DFT results

DFT-PBEsol predicts that ordered Cs0.75K0.25O2 [C2] has a lowest zone-center optical phonon frequency (negative if imaginary) of 50.98 cm^-1.
DFT-PBEsol predicts that Ti3Pb intermetallic [Pm-3m] has a lowest zone-center optical phonon frequency (negative if imaginary) of 133.6 cm^-1 and an optical extinction coefficient at a wavelength of 193 nm of 2.634.
PET-OMat-S+D3(BJ) (machine-learned potential) gives Ga2SSeTe [Pm] a lowest zone-center optical phonon frequency (negative if imaginary) of 19.83 cm^-1.
DFT-PBEsol gives the zinc platinum oxide Zn2PtO4 [Cmmm] a lowest zone-center optical phonon frequency (negative if imaginary) of 65.24 cm^-1.
PET-MAD-S 1.6 (machine-learned potential) predicts that CdHfRh4Zn2 intermetallic [P4/mmm] has a lowest zone-center optical phonon frequency (negative if imaginary) of 88.49 cm^-1.
PET-OMat-S (machine-learned potential) gives RhPt3 intermetallic [Pm-3m] (under biaxial strain of -1.2% in the (001) plane) a lowest zone-center optical phonon frequency (negative if imaginary) of 115.1 cm^-1.
r²SCAN+D3(BJ) gives C14H14N4O4 [P-1] a lowest zone-center optical phonon frequency (negative if imaginary) of 63.25 cm^-1.
MACE-MPA-0 (machine-learned potential) gives Ta5Ni [P4/mmm] a lowest zone-center optical phonon frequency (negative if imaginary) of 53.48 cm^-1.
MACE-MPA-0 (machine-learned potential) predicts that Sc2CoIn intermetallic [P4/mmm] has a lowest zone-center optical phonon frequency (negative if imaginary) of 98.52 cm^-1.
PET-OMAD-S (machine-learned potential) predicts that Ir8Li3MgGe4 [I4/mmm] has a lowest zone-center optical phonon frequency (negative if imaginary) of 84.05 cm^-1.
DFT-PBEsol predicts that the cesium copper selenide CsCuSe [P63/mmc] has a lowest zone-center optical phonon frequency (negative if imaginary) of 45.74 cm^-1, a lowest photon energy hν with α ≥ 10 μm⁻¹ of 1.887 eV, a reflectivity at 589 nm of 24.44 %, a n at 589 nm of 2.850, an optical extinction coefficient at a wavelength of 589 nm of 0.514 and a n at 193 nm of 2.010.
DFT-PBEsol gives the sodium titanium selenide NaTiSe4 [P21/c] a lowest zone-center optical phonon frequency (negative if imaginary) of 31.77 cm^-1.
PET-OMat-S (machine-learned potential) gives SrMg2Ag2 intermetallic [I4/mmm] a lowest zone-center optical phonon frequency (negative if imaginary) of 76.89 cm^-1.
MACE-MPA-0+D3(BJ) (machine-learned potential) gives PtHf3S7Se [P3m1] a lowest zone-center optical phonon frequency (negative if imaginary) of 14.79 cm^-1.
DFT-PBEsol gives AlSrGeH [P3m1] (under biaxial strain of +1% in the (10-10) plane) a lowest zone-center optical phonon frequency (negative if imaginary) of 116.0 cm^-1.
SevenNet-0+D3(BJ) (machine-learned potential) gives the cesium lanthanum yttrium oxide Cs2LaYO4 [P2/m] a lowest zone-center optical phonon frequency (negative if imaginary) of 50.22 cm^-1.